Simulation summary

alpha-quartz SiO2 (P3221), N on O's site next to N on O's site, charge +1, spin 1/2, about C1 symmetry, nucleus: O with 2 Si at 1.59 to 1.64 Å, 3.59 Å from the atom with the most spin by DD-PBE0 on HSE06 geometries → ¹⁷O isotropic hyperfine coupling constant -12.8 MHz, b(¹⁷O) in A∥ = a + 2b -1.85 MHz, C_Q(¹⁷O) -5.70 MHz, N↑ − N↓ in the atom's Voronoi cell 0.011 electrons
monoclinic HfO2 (P21/c), Co on Hf's site, charge +1, spin 1, about C1 symmetry, nucleus: O with 1 Co at 1.86 Å and 2 Hf at 2.08 to 2.09 Å, 1.86 Å from the atom with the most spin by hybrid DFT (HSE06) (remark: a lower, rearranged state exists; the ground state is unsure) → ¹⁷O isotropic hyperfine coupling constant -1.16 MHz, b(¹⁷O) in A∥ = a + 2b 8.05 MHz, C_Q(¹⁷O) -7.65 MHz, asymmetry parameter of the electric-field-gradient (EFG) tensor 0.34, N↑ − N↓ in the atom's Voronoi cell -0.067 electrons, net p-electron spin within the atom's projector augmented-wave sphere -0.059 electrons